Computed values

r2SCAN shifted to the HSE06 gap gives K2NaRhH6 (P-3m1, trigonal) a n_∞ of 1.68, a high-frequency relative permittivity of 2.81, a n(589 nm) of 1.72, a birefringence in the long-wavelength limit of 0.021, a birefringence value (Δn) at λ = 589 nm of 0.026 and an Abbe value of 24.

r2SCAN shifted to the HSE06 gap gives TlAgZrF6 (P312) a n_∞ of 1.55, a high-frequency relative permittivity of 2.41, a n(589 nm) of 1.57, a birefringence in the long-wavelength limit of 0.014, a birefringence value (Δn) at λ = 589 nm of 0.014 and an Abbe value of 51.

r2SCAN shifted to the HSE06 gap gives NaSn4(PO4)3 (R3c, rhombohedral) a n_∞ of 1.83, a high-frequency relative permittivity of 3.37, a n(589 nm) of 1.89, a birefringence in the long-wavelength limit of 0.006, a birefringence value (Δn) at λ = 589 nm of 0.005 and an Abbe value of 22.

r2SCAN+rVV10 shifted to the HSE06 gap predicts that KAcZnS3 (P21/m, monoclinic) has a n_∞ of 2.07, a high-frequency relative permittivity of 4.30, a n(589 nm) of 2.15, a birefringence in the long-wavelength limit of 0.126, a birefringence value (Δn) at λ = 589 nm of 0.146 and an Abbe value of 19.

r2SCAN shifted to the HSE06 gap predicts that ScNbO4 (C2/m, monoclinic) has a n_∞ of 2.02, a high-frequency relative permittivity of 4.07, a n(589 nm) of 2.07, a birefringence in the long-wavelength limit of 0.060, a birefringence value (Δn) at λ = 589 nm of 0.066 and an Abbe value of 31.

r2SCAN+U shifted to the HSE06 gap predicts that FeInF3 (I4/mcm) has a n_∞ of 1.92, a high-frequency relative permittivity of 3.67, a n(589 nm) of 1.99, a birefringence in the long-wavelength limit of 0.011, a birefringence value (Δn) at λ = 589 nm of 0.016 and an Abbe value of 16.

r2SCAN+rVV10 shifted to the HSE06 gap gives CsAg2CuS2 (C2/m, monoclinic) a n_∞ of 2.19, a high-frequency relative permittivity of 4.82, a n(589 nm) of 2.34, a birefringence in the long-wavelength limit of 0.165, a birefringence value (Δn) at λ = 589 nm of 0.259 and an Abbe value of 9.5.

r2SCAN shifted to the HSE06 gap predicts that Bi14CrO24 (P1, triclinic) has a n_∞ of 2.29, a high-frequency relative permittivity of 5.24, a n(589 nm) of 2.39, a birefringence in the long-wavelength limit of 0.021, a birefringence value (Δn) at λ = 589 nm of 0.032 and an Abbe value of 16.

r2SCAN+rVV10 shifted to the HSE06 gap gives TlOsO3 (R-3) a n_∞ of 2.75, a high-frequency relative permittivity of 7.56, a n(589 nm) of 3.75, a birefringence in the long-wavelength limit of 0.469, a birefringence value (Δn) at λ = 589 nm of 1.221 and a direct absorption onset at α = 1 μm⁻¹ of 2.04 eV.

r2SCAN+rVV10 shifted to the HSE06 gap predicts that K6GaP5 (Pmmn, orthorhombic) has a n_∞ of 2.37, a high-frequency relative permittivity of 5.63, a n(589 nm) of 2.59, a birefringence in the long-wavelength limit of 0.470, a birefringence value (Δn) at λ = 589 nm of 0.822 and a direct absorption onset at α = 1 μm⁻¹ of 1.42 eV.

r2SCAN shifted to the HSE06 gap gives RbCuCdO2 (P2/c, monoclinic) a n_∞ of 1.98, a high-frequency relative permittivity of 3.92, a n(589 nm) of 2.07, a birefringence in the long-wavelength limit of 0.184, a birefringence value (Δn) at λ = 589 nm of 0.226 and an Abbe value of 15.

r2SCAN+U+rVV10 shifted to the HSE06 gap predicts that FeI2Br (Imm2, orthorhombic) has a n_∞ of 2.39, a high-frequency relative permittivity of 5.73, a n(589 nm) of 3.13, a birefringence in the long-wavelength limit of 0.302, a birefringence value (Δn) at λ = 589 nm of 0.844 and a direct absorption onset at α = 1 μm⁻¹ of 2.02 eV.

r2SCAN+rVV10 shifted to the HSE06 gap predicts that Ba3Sb2 (P-3m1, trigonal) has a n_∞ of 2.96, a high-frequency relative permittivity of 8.75, a n(589 nm) of 3.25, a birefringence in the long-wavelength limit of 0.111, a birefringence value (Δn) at λ = 589 nm of 0.101 and a direct absorption onset at α = 1 μm⁻¹ of 1.14 eV.

r2SCAN+U+rVV10 shifted to the HSE06 gap gives Cs3SrMn2Cl9 (P-3m1) a n_∞ of 1.72, a high-frequency relative permittivity of 2.95, a n(589 nm) of 1.74, a birefringence in the long-wavelength limit of 0.000, a birefringence value (Δn) at λ = 589 nm of 0.000 and an Abbe value of 44.

r2SCAN+rVV10 shifted to the HSE06 gap gives TcPoF6 (C2/m, monoclinic) a n_∞ of 1.87, a high-frequency relative permittivity of 3.51, a n(589 nm) of 2.18, a birefringence in the long-wavelength limit of 0.254, a birefringence value (Δn) at λ = 589 nm of 0.564 and a direct absorption onset at α = 1 μm⁻¹ of 2.04 eV.

r2SCAN shifted to the HSE06 gap predicts that MgCdPdO4 (Imma, orthorhombic) has a n_∞ of 2.34, a high-frequency relative permittivity of 5.48, a n(589 nm) of 2.51, a birefringence in the long-wavelength limit of 0.221, a birefringence value (Δn) at λ = 589 nm of 0.254 and a direct absorption onset at α = 1 μm⁻¹ of 2.63 eV.

r2SCAN+rVV10 shifted to the HSE06 gap predicts that C14H20Cl2N4O4 (P-1, triclinic) has a n_∞ of 1.77, a high-frequency relative permittivity of 3.12, a n(589 nm) of 1.83, a birefringence in the long-wavelength limit of 0.495, a birefringence value (Δn) at λ = 589 nm of 0.616 and an Abbe value of 13.

r2SCAN+U shifted to the HSE06 gap predicts that CeBiO2Cl2 (P4mm) has a n_∞ of 2.12, a high-frequency relative permittivity of 4.49, a n(589 nm) of 2.17, a birefringence in the long-wavelength limit of 0.075, a birefringence value (Δn) at λ = 589 nm of 0.081 and a direct absorption onset at α = 1 μm⁻¹ of 4.61 eV.

r2SCAN shifted to the HSE06 gap gives CuRuO(AsO4) (P-1, triclinic) a n_∞ of 2.92, a high-frequency relative permittivity of 8.51, a n(589 nm) of 2.78, a birefringence in the long-wavelength limit of 1.038, a birefringence value (Δn) at λ = 589 nm of 2.415 and a direct absorption onset at α = 1 μm⁻¹ of 1.54 eV.

r2SCAN shifted to the HSE06 gap predicts that Ce4ThN5H4 (I-4, tetragonal) has a n_∞ of 3.61, a high-frequency relative permittivity of 13.1, a n(589 nm) of 3.74, a birefringence in the long-wavelength limit of 0.062, a birefringence value (Δn) at λ = 589 nm of 0.028 and a direct absorption onset at α = 1 μm⁻¹ of 0.45 eV.

r2SCAN+rVV10 shifted to the HSE06 gap predicts that C18H20N2Se2 (P-1) has a n_∞ of 1.91, a high-frequency relative permittivity of 3.66, a n(589 nm) of 2.00, a birefringence in the long-wavelength limit of 0.520, a birefringence value (Δn) at λ = 589 nm of 0.615 and an Abbe value of 12.

r2SCAN+rVV10 shifted to the HSE06 gap gives RbCoZrSe3 (P21/m) a n_∞ of 2.85, a high-frequency relative permittivity of 8.10, a n(589 nm) of 3.14, a birefringence in the long-wavelength limit of 0.689, a birefringence value (Δn) at λ = 589 nm of 0.933 and a direct absorption onset at α = 1 μm⁻¹ of 1.14 eV.

r2SCAN+rVV10 shifted to the HSE06 gap gives HfGeBr6 (C2/m) a n_∞ of 2.26, a high-frequency relative permittivity of 5.10, a n(589 nm) of 2.41, a birefringence in the long-wavelength limit of 0.222, a birefringence value (Δn) at λ = 589 nm of 0.330 and an Abbe value of 9.5.

r2SCAN+U shifted to the HSE06 gap predicts that Bi2MnPdO6 (R3, rhombohedral) has a n_∞ of 3.29, a high-frequency relative permittivity of 10.8, a n(589 nm) of 3.24, a birefringence in the long-wavelength limit of 0.107, a birefringence value (Δn) at λ = 589 nm of 1.839 and a direct absorption onset at α = 1 μm⁻¹ of 1.33 eV.

r2SCAN shifted to the HSE06 gap gives Er3O2F5 (Pnma, orthorhombic) a n_∞ of 1.68, a high-frequency relative permittivity of 2.83, a n(589 nm) of 1.70, a birefringence in the long-wavelength limit of 0.027, a birefringence value (Δn) at λ = 589 nm of 0.029 and an Abbe value of 75.

r2SCAN+rVV10 shifted to the HSE06 gap predicts that C6H6Cl2KNO3S (P21/c, monoclinic) has a n_∞ of 1.74, a high-frequency relative permittivity of 3.04, a n(589 nm) of 1.78, a birefringence in the long-wavelength limit of 0.160, a birefringence value (Δn) at λ = 589 nm of 0.184 and an Abbe value of 29.

r2SCAN+rVV10 shifted to the HSE06 gap predicts that C8H13NO3 (P-1, triclinic) has a n_∞ of 1.63, a high-frequency relative permittivity of 2.64, a n(589 nm) of 1.64, a birefringence in the long-wavelength limit of 0.156, a birefringence value (Δn) at λ = 589 nm of 0.171 and an Abbe value of 52.

r2SCAN+rVV10 shifted to the HSE06 gap predicts that C6H2N3O7Tl (P21/c) has a n_∞ of 2.05, a high-frequency relative permittivity of 4.22, a n(589 nm) of 2.25, a birefringence in the long-wavelength limit of 0.525, a birefringence value (Δn) at λ = 589 nm of 0.708 and an Abbe value of 4.8.

r2SCAN+U+rVV10 shifted to the HSE06 gap gives RbMnSnBr5 (C2/c, monoclinic) a n_∞ of 1.94, a high-frequency relative permittivity of 3.78, a n(589 nm) of 2.04, a birefringence in the long-wavelength limit of 0.058, a birefringence value (Δn) at λ = 589 nm of 0.070 and an Abbe value of 13.

r2SCAN shifted to the HSE06 gap predicts that RbAlP2O7 (P-1, triclinic) has a n_∞ of 1.58, a high-frequency relative permittivity of 2.50, a n(589 nm) of 1.59, a birefringence in the long-wavelength limit of 0.018, a birefringence value (Δn) at λ = 589 nm of 0.018 and an Abbe value of 91.

r2SCAN+rVV10 shifted to the HSE06 gap gives BaCaCdSb2 (Cmc21) a n_∞ of 3.25, a high-frequency relative permittivity of 10.6, a n(589 nm) of 4.29, a birefringence in the long-wavelength limit of 0.134, a birefringence value (Δn) at λ = 589 nm of 0.464 and a direct absorption onset at α = 1 μm⁻¹ of 1.35 eV.

r2SCAN+rVV10 shifted to the HSE06 gap gives Cs2K2OCl2 (I4/mmm, tetragonal) a n_∞ of 1.64, a high-frequency relative permittivity of 2.68, a n(589 nm) of 1.67, a birefringence in the long-wavelength limit of 0.116, a birefringence value (Δn) at λ = 589 nm of 0.152 and a direct absorption onset at α = 1 μm⁻¹ of 2.81 eV.